Calculated properties

Compound	Space group	System	Method	Remark	Result
Ca3Ag2Zn	P4/mmm	-	PBEsol	-	lowest ω_opt(Γ) (< 0 if imaginary) 63.02 cm⁻¹
Nb5S2	I4/mmm	neutral interstitial oxygen atom, 35-atom supercell	r2SCAN	-	max. displacement of host atoms 0.351 angstrom
Cu3Ti-type Cu3Sn	-	-	vdW-DF2	-	mean density of states in a window of roughly ±0.2 eV centred on EF 0.258 states/eV per atom
InGaO3	P61	-	r2SCAN	-	strong-absorption edge at α = 10 × 10⁴ cm⁻¹ 3.671 eV; optical reflectivity at a wavelength of 589 nm 9.248 %; 589 nm refractive index 1.874; imaginary refractive index (589 nm) 0.000; 193 nm refractive index 1.758; imaginary refractive index (193 nm) 0.447
Sc4HfRu	P4/mmm	yttrium on the scandium site (13-fold site), 1-in-16 replacement	HSE06	-	ΔE_sub 0.5 eV
(100) LaNiRhSn2 surface	P4/nmm	6.6 Å thin film	PBEsol	-	E_vac − EF 3.9 eV
Cu2GeSe2Te	Imm2	-	mBEEF	-	mean density of states in a window of roughly ±0.2 eV centred on EF 0.041 states/eV per atom
technetium trichloride	C2/m	2D sheet, 1 ML	rVV10	-	mean density of states in a window of roughly ±0.2 eV centred on EF 1.163 states/eV per atom
Pd2NiF8	C2/m	(100) surface, 13.4 Å film	PBEsol	not the ground state	mean density of states in a window of roughly ±0.2 eV centred on EF 0.416 states/eV per atom; spin polarisation in the vicinity of the Fermi level -14.50 %; maximum spin magnetic moment on a single atom 1.539 Bohr magnetons
(11-20) FePt2Au surface	R-3m	5.5 Å thin film	PBEsol	-	E_vac − EF 5.1 eV
In3AlGa3P2As5	Cm	-	r2SCAN	-	atomic volume 24 Å^3/atom
ordered YHf0.5Zr0.5N2	P2/m	neutral yttrium-on-hafnium antisite defect, 32-atom simulation cell, with respect to the elemental phases	SevenNet-l3i5 (machine-learned potential)	-	energy of formation 0.3 eV
Co5B2Si	Fmmm	Fe substituting for Co (3-fold site), 1 in 20	PBEsol	-	mean density of states in a window of roughly ±0.4 eV centred on EF 0.961 states/eV per atom; spin polarisation in the vicinity of the Fermi level -25.25 %; net μ_spin per cell 8.598 Bohr magnetons; maximum spin magnetic moment on a single atom 1.337 Bohr magnetons
In2SnSe3	P21/m	-	MS2	doubtful: it includes the strain energy of another functional's geometry	formation energy -0.4 eV atom⁻¹
MgScPtAu	F-43m	Cd substituting for Au, 1 in 16	r2SCAN	-	ΔE_sub 0.9 eV
CdSnF6	P4/mmm	-	r2SCAN	-	computed band gap 0.0 eV
RbNaCdO2	C2/c	-	PBEsol	-	reciprocal of the direction-averaged inverse hole effective mass 1.165 m0; polycrystalline shear modulus in the Voigt-Reuss-Hill approximation 9.58 GPa; VRH Young's modulus 27.03 GPa; polycrystalline Poisson's ratio ν (Hill average) 0.411; polycrystalline longitudinal elastic wave velocity vl 3.675 km/s; transverse sound velocity vt of the polycrystalline aggregate 1.431 km/s
CaZn2	P63/mmc	gallium on the zinc site (6-fold site), 1-in-24 replacement	r2SCAN+SOC	-	mean density of states in a window of roughly ±0.4 eV centred on EF 0.405 states/eV per atom
(100) Cs2SnBr4I2 surface	I4/mmm	11.9 Å thin film	r2SCAN+rVV10	-	EA 5.2 eV
(110) Ta2WCu surface	P4/mmm	9.2 Å thin film	r2SCAN	-	mean density of states in a window of roughly ±0.2 eV centred on EF 0.776 states/eV per atom
(110) ordered TiIn0.8Ga0.2 surface	P4/mmm	8.3 Å thin film	PET-OMat-S (machine-learned potential)	-	surface energy σ 1.2 J/m^2
YRh4CuGa2	P4/mmm	-	HSE06	-	mean density of states in a window of roughly ±0.4 eV centred on EF 0.320 states/eV per atom
SnHgS2	R-3m	-	PBEsol	doubtful: the gap is so narrow that the bands may be crossed or inverted	computed band gap 0.0 eV
MgCdZnO3	C2/m	-	SevenNet-0 (machine-learned potential)	-	formation energy -1.7 eV atom⁻¹